At the HSE06 level, MgCd2C3N6 in C2/m (remark: doubtful: it includes the strain energy of another functional's geometry) shows an energy of mixing from MgCN2 and CdCN2 in the R-3m structure of 5.053 meV/atom.
According to HSE12s, NbMoAs2 in P3m1 has a density of states within about 0.2 eV of the Fermi level of 0.416 states/eV per atom.
At the PET-MAD-S 1.6 (machine-learned potential) level, TaRuGe in P-6m2 shows a bulk modulus of 196 GPa.
At the PBEsol level, Ti4Ta4SiGe3 in Amm2 (remark: without LO-TO splitting) shows a top optical phonon of 370 cm-1.
According to BEEF-vdW, PtAu2Al in I4/mcm has an energy of formation of -0.32 eV/atom.
At the HSE06 level, LaSb2O4I in P4/mmm (remark: without LO-TO splitting) shows a top optical phonon of 528 cm-1.
According to PBEsol, ordered Mg0.5Zn0.5O in Cm has a mean electronic relative permittivity of 3.842 and a long-wavelength refractive index (mean over directions) of 1.960.
According to HISS, Pt2RhAl in P4/mmm has a density of states within about 0.2 eV of the Fermi level of 0.377 states/eV per atom and a mean Fermi velocity of 7.164 10⁵ m/s.
At the HSE03 level, MgHgZn2O4 in P3m1 shows a calculated smallest direct gap of 0.801 eV and a hole mass (harmonic mean over directions) of 0.954 m_e.
At the RS-DDH level, Ba4SrAu2S7O in Cm (+3% biaxial strain in the (100) plane) shows a calculated smallest direct gap of 1.443 eV.
At the PET-MAD-S 1.6 (machine-learned potential) level, CaMg2AsBi in P3m1 shows an energy of formation of -0.89 eV/atom.
According to HSE06, Hf2Nb2C3N in Pmmm (remark: doubtful: it includes the strain energy of another functional's geometry) has an energy of formation of -1.09 eV/atom.
At the r²SCAN level, Cd4MgSeTe4 in R3m shows a hole mass (harmonic mean over directions) of 0.276 m_e.
At the r²SCAN level, WCoIrRh in I-4m2 (remark: without LO-TO splitting) shows a top optical phonon of 249 cm-1.
According to HISS, InGa2BSb4 in R3m has a volume of 27.0 Å³/atom.
According to r²SCAN, LiNbO3-type zinc metatitanate (-1.5% [0001] uniaxial strain) has an energy relative to the unstrained cell of 1.544 meV/atom and a uniaxial stress, positive in tension of -3.216 GPa.